{"formula": "bare Cu(111)", "case": "reaction HfCp(OMe)3 → Hf(C5H5)(OMe)2* + OMe* (HfCp(OMe)3 = (cyclopentadienyl)trimethoxohafnium) at a full inhibitor layer of butanethiol (bound by BuSH → C4H9S* + ½ H2; 6.1 per nm²), less one molecule per cell,, 1.48 nm² cell, gas at 10 Pa", "xc": "transition-state theory on r2SCAN+rVV10", "remark": "not checked against measurements; a product has no bond to the surface, and might desorb; includes a rearrangement of the surface; the inhibitors move aside, over an unknown barrier; with estimated vibrations", "common logarithm of the rate coefficient for the reverse process (per second) at 250 °C": 5.1}
{"formula": "pristine TiN(100)", "case": "reaction [C6H5N]H* + InCp → [C6H5N]In* + CpH (InCp = (cyclopentadienyl)indium) at a full inhibitor layer of aniline (bound by aniline → C6H6N* + ½ H2; 4.5 per nm²), less one molecule per cell,, 1.78 nm² cell, gas at 10 Pa", "xc": "transition-state theory on r2SCAN+rVV10", "remark": "not checked against measurements; with estimated vibrations", "common logarithm of the rate coefficient for the reverse process (per second) at 250 °C": 5.9, "activation energy from the local Arrhenius slope for gaseous product desorption at 250 °C [eV]": 0.63, "log10(ν_des / s⁻¹) of the gaseous product at 250 °C": 16.6, "decadic logarithm of the rate constant for release of the gaseous product from the surface in s⁻¹ at 250 °C": 10.5, "log10 of the reaction probability per impingement at T = 250 °C": -12.2}
{"formula": "clean Ru(0001)", "case": "reaction C2H5S* + H2 → C2H6S + H* at a full inhibitor layer of diethyl sulfide (bound by Et2S → C2H5S* + C2H5*; 2.5 per nm²), 1.57 nm² cell, gas at 10 Pa", "xc": "transition-state theory on rev-vdW-DF2//r2SCAN+rVV10", "remark": "r2SCAN+rVV10 missed its lab check on layers' densities and losses; the reference surface relaxed to a lower form", "common logarithm of the rate coefficient for the reverse process (per second) at 250 °C": 12.9, "activation energy from the local Arrhenius slope for gaseous product desorption at 250 °C [eV]": 0.69, "decadic logarithm of the rate constant for release of the gaseous product from the surface in s⁻¹ at 250 °C": 11.0, "log10 of the reaction probability per impingement at T = 250 °C": -12.6}
{"formula": "clean W(110)", "case": "reaction Hf(MeCp)2Me2 → C14H19Hf* + H* (by C-H scission; Hf(MeCp)2Me2 = dimethylbis(methylcyclopentadienyl)hafnium) at a full inhibitor layer of acetic acid (bound by AcOH → C2H3O2* + ½ H2; 7.4 per nm²), less one molecule per cell,, 1.48 nm² cell, gas at 10 Pa", "xc": "transition-state theory on rev-vdW-DF2//r2SCAN+rVV10", "remark": "not checked against measurements; a product has no bond to the surface, and might desorb; with estimated vibrations", "common logarithm of the rate coefficient for the reverse process (per second) at 250 °C": -0.9}
{"formula": "surface-hydroxylated (-111)-oriented monoclinic HfO2 carrying 2.3 terminally bound and 2.3 bridged OH per nm²", "case": "reaction MoCl5 → MoCl4* + Cl*, 1.31 nm² cell, gas at 10 Pa", "xc": "transition-state theory on HSE06-D3(BJ)//r2SCAN+rVV10", "remark": "r2SCAN+rVV10 missed its lab check on sticking probabilities; a higher saddle may lie on the way; an unconfirmed saddle; from a constrained structure, not a true saddle; other bonds change too; the saddle covers only part of the step; the saddle may be that of another motion", "common logarithm of the rate coefficient for the reverse process (per second) at 250 °C": 4.9}
{"formula": "bare Mo(110)", "case": "reaction C4H10O3P* → C4H10O2P* + O* at a full inhibitor layer of butylphosphonic acid (bound by BuPO3H2 → PC4H10O3* + ½ H2; 5.9 per nm²), 1.54 nm² cell", "xc": "transition-state theory on r2SCAN+rVV10", "remark": "this method missed its lab check on layers' densities and losses; a structure isn't fully relaxed; other bonds change too; the products may lie far above their lowest places; with estimated vibrations", "common logarithm of the rate coefficient for the reverse process (per second) at 250 °C": -2.8}
{"formula": "a-Al2O3 surface covered with fluorine at 7.2 atoms/nm²", "case": "reaction Hf(NEtMe)4 → Hf(NEtMe)3* + NEtMe* (Hf(NEtMe)4 = tetrakis(ethylmethylamido)hafnium), 2.22 nm² cell, gas at 10 Pa", "xc": "transition-state theory on optB88-vdW//r2SCAN+rVV10", "remark": "r2SCAN+rVV10 missed its lab check on sticking probabilities; one patch of a glass that a learned potential made; the slab has a lower form", "common logarithm of the rate coefficient for the reverse process (per second) at 250 °C": -6.8, "log10 of the reaction probability per impingement at T = 250 °C": 0.0}